Simulation summary

Crystal; Symmetry; Theory; Number of 6s electrons per bismuth atom in filled states; Bi 6s-band center vs. VBM (occupied states) [eV]; Number of 6p electrons per bismuth atom in filled states; Number of 3p electrons per aluminum atom in filled states; Number of 4p electrons per selenium atom in filled states; Se 4p-band center vs. VBM (occupied states) [eV]
Bi3AlSe6; Cmc21, No. 36; r²SCAN+rVV10; 2.0; -10.15; 2.2; 1.7; 4.6; -2.11